Computed values

Compound & Space group & Method & Remark & Total magnetic moment per atom [Bohr magnetons per atom] \\
\hline
Mg$_{4}$SSe$_{3}$ & Pmm2 & r2SCAN+rVV10 & - & 0.0 \\
SiZr$_{2}$ & I4/mcm & r²SCAN & - & 0.0 \\
O$_{6}$PdSrTe & P-31c & r2SCAN+rVV10 & - & 0.0 \\
2H-AlCuO$_{2}$ & - & r2SCAN0 & - & 0.0 \\
InTa$_{2}$Ti$_{2}$ & I4/mmm & PBEsol & - & 0.0 \\
Ag3SbTe4 & I-42m & r2SCAN+rVV10 & - & 0.0 \\
CuSSb & Pnma & r²SCAN & - & 0.0 \\
AlLa$_{3}$Si$_{2}$ & Pnma & r2SCAN+rVV10 & the magnetic order is undecided & 0.0 \\
SrZr4O9 & P4/n & HSE06 & - & 0.0 \\
Au$_{3}$Mg$_{2}$Y & P-3m1 & r²SCAN & - & 0.0 \\
CdMg$_{2}$O$_{3}$ & Immm & r2SCAN0 & - & 0.0 \\
La3Ti2N6 & I4/mmm & r²SCAN & - & 0.0 \\
rock-salt LaTe & Fm-3m & r2SCAN+rVV10 & - & 0.0 \\
Cs2TeO3 & P321 & HSE06 & - & 0.0 \\
CoK$_{2}$O$_{2}$ & P2$_{1}$/c & r2SCAN+U & - & 0.0 \\
CaO$_{8}$V$_{3}$ & P2$_{1}$/m & r2SCANh & the magnetic order is undecided & 0.1 \\
Ca$_{5}$MnO$_{6}$ & C2/m & r²SCAN & - & 0.0 \\
GeSb$_{4}$Se$_{7}$ & P-3m1 & HSE06+D3 & - & 0.0 \\
scheelite-type CaF$_{4}$Zn & - & HSEsol & - & 0.0 \\
Sc$_{3}$SiTe$_{2}$ & C2/m & r²SCAN & - & 0.0 \\
O$_{7}$V$_{3}$ & I4/mmm & r²SCAN & the magnetic order is undecided & 0.1 \\
CdCu$_{2}$O$_{4}$ & I4$_{1}$/a & r2SCAN+U & - & 0.0 \\
chalcopyrite CaGeN$_{2}$ & - & rev-vdW-DF2 & - & 0.0 \\
SnTe$_{5}$ & P2/m & HSE06 & - & 0.0 \\